compound & space group & case & theory & surface energy [J/m²] \\
\hline
orthorhombic titanium niobium germanide (TiNbGe4) & F222 & (110) facet, 6.5 Å slab & PET-OMat-S (machine-learned potential) & 1.29 \\